DFT results

compound & space group & experiment & theory & result \\
\hline
LuRhO3 perovskite & - & - & DFT-r2SCAN & electronic permittivity 8.19; ionic permittivity 9.63; refractive index 2.86; birefringence 0.191; reflectance below the gap 0.232; electronic polarisability 9.32 Å³ per formula unit \\
BaCa2(CO3)2F2 & Cmcm & refractive index 1.612 (podlesnoite, at 589 nm, middle principal value) & DFT-r2SCAN & electronic permittivity 2.57; ionic permittivity 5.44; refractive index 1.60; birefringence 0.114; reflectance below the gap 0.054; electronic polarisability 14.1 Å³ per formula unit \\
Sr3Ga2P4 & C2/c & - & DFT-HSE06 & electronic permittivity 7.86; refractive index 2.80; birefringence 0.186; reflectance below the gap 0.225; electronic polarisability 37.3 Å³ per formula unit \\
BZT (barium zinc tantalum oxide) & - & - & DFT-HSE06 & electronic permittivity 4.23; refractive index 2.06; birefringence 0.016; reflectance below the gap 0.120; electronic polarisability 25.5 Å³ per formula unit \\
K2HgO2 & I4/mmm & - & DFT-r2SCAN & electronic permittivity 2.98; ionic permittivity 3.02; refractive index 1.73; birefringence 0.211; reflectance below the gap 0.071; electronic polarisability 10.1 Å³ per formula unit \\
NiSc2TiO6 & R3 & - & DFT-HSE06 & electronic permittivity 4.59; refractive index 2.14; birefringence 0.049; reflectance below the gap 0.132; electronic polarisability 14.1 Å³ per formula unit \\
dipotassium trimolybdate (K2Mo3O10) & C2/c & - & DFT-HSE06 & electronic permittivity 3.03; refractive index 1.74; birefringence 0.076; reflectance below the gap 0.073; electronic polarisability 23.5 Å³ per formula unit \\
yttrium oxide fluoride (YOF) & Pbca & YOF (orthorhombic): refractive index 1.76 (at 589 nm) & DFT-r2SCAN & electronic permittivity 3.27; ionic permittivity 9.78; refractive index 1.81; birefringence 0.039; reflectance below the gap 0.083; electronic polarisability 4.05 Å³ per formula unit \\
barium gallate (BaGa2O4) & Ama2 & - & DFT-r2SCAN & electronic permittivity 3.22; ionic permittivity 9.99; refractive index 1.80; birefringence 0.023; reflectance below the gap 0.081; electronic polarisability 11.2 Å³ per formula unit \\
Sr2Pt3O8 & R-3m & - & DFT-r2SCAN & electronic permittivity 5.13; ionic permittivity 3.63; refractive index 2.27; birefringence 0.548; reflectance below the gap 0.150; electronic polarisability 25.7 Å³ per formula unit \\
Ca6PtO8 & Fm-3m & - & DFT-r2SCAN & electronic permittivity 3.69; ionic permittivity 7.26; refractive index 1.92; birefringence 0.000; reflectance below the gap 0.099; electronic polarisability 23.8 Å³ per formula unit \\
Rb2RhF6 & P-3m1 & - & r²SCAN and HSE06 & electronic permittivity 2.37; ionic permittivity 3.44; refractive index 1.54; birefringence 0.030; reflectance below the gap 0.045; electronic polarisability 10.8 Å³ per formula unit \\
potassium tetrafluorocuprate(II) (K2CuF4) & Cmce & - & r²SCAN and HSE06 & electronic permittivity 2.09; ionic permittivity 4.52; refractive index 1.45; birefringence 0.006; reflectance below the gap 0.033; electronic polarisability 6.89 Å³ per formula unit \\
Ba2LaWO6 & C2/m & - & r²SCAN+U and HSE06 & electronic permittivity 4.56; ionic permittivity 27.5; refractive index 2.13; birefringence 0.090; reflectance below the gap 0.131; electronic polarisability 20.8 Å³ per formula unit \\
SrGe2F6 & C2/m & - & DFT-HSE06 & electronic permittivity 2.54; refractive index 1.59; birefringence 0.141; reflectance below the gap 0.052; electronic polarisability 11.7 Å³ per formula unit \\
BaGaB4O8(OH)·H2O & P-1 & - & DFT-HSE06 & electronic permittivity 2.55; refractive index 1.60; birefringence 0.074; reflectance below the gap 0.053; electronic polarisability 16.7 Å³ per formula unit \\
Y2VO4(AsO4) & I-4m2 & - & DFT-HSE06 & electronic permittivity 3.49; refractive index 1.87; birefringence 0.152; reflectance below the gap 0.091; electronic polarisability 17.1 Å³ per formula unit \\
Ag3PS4 & Pmn21 & - & DFT-r2SCAN & electronic permittivity 6.45; ionic permittivity 2.85; refractive index 2.54; birefringence 0.051; reflectance below the gap 0.189; electronic polarisability 26.4 Å³ per formula unit \\
Li4(OH)3Cl & P21/m & - & DFT-r2SCAN & electronic permittivity 2.25; ionic permittivity 2.36; refractive index 1.50; birefringence 0.011; reflectance below the gap 0.040; electronic polarisability 8.47 Å³ per formula unit \\
Ba6Y2W3O18 & R-3m & - & DFT-HSE06 & electronic permittivity 4.13; refractive index 2.03; birefringence 0.048; reflectance below the gap 0.116; electronic polarisability 52.4 Å³ per formula unit \\
Ba3Sc2MoO9 & P-3m1 & - & DFT-r2SCAN & electronic permittivity 4.82; ionic permittivity 33.4; refractive index 2.19; birefringence 0.015; reflectance below the gap 0.140; electronic polarisability 28.0 Å³ per formula unit \\
Ba4Zr3S10 & I4/mmm & - & r²SCAN and r²SCAN+rVV10 & electronic permittivity 7.40; ionic permittivity 54.8; refractive index 2.72; birefringence 0.105; reflectance below the gap 0.214; electronic polarisability 72.4 Å³ per formula unit \\
K2Na4Co2O5 & P42/mnm & - & DFT-HSE06 & electronic permittivity 3.02; refractive index 1.74; birefringence 0.028; reflectance below the gap 0.072; electronic polarisability 19.6 Å³ per formula unit \\
DyBi2O4I & P4/mmm & - & DFT-r2SCAN & electronic permittivity 5.95; ionic permittivity 19.1; refractive index 2.44; birefringence 0.184; reflectance below the gap 0.175; electronic polarisability 22.0 Å³ per formula unit \\